Calculated properties

At the HSE06 level, Ag2CdGeSe2S2 in P1 shows a softest optical mode frequency at q = 0 (negative if unstable) of 28.88 cm⁻¹.
According to PBEsol, Au2Ag3In in P-6m2 has a room-temperature resistivity of 5.5 uOhm cm.
According to PBEsol, Rb2Li2ThO4 in C2/m has a bulk modulus K of 53 GPa.
According to MACE-MPA-0 (machine-learned potential), NiAs-type IrSb (under uniaxial strain of +1.2% in the [1-100] direction) has a mean atomic volume of 19.8 Å^3/atom.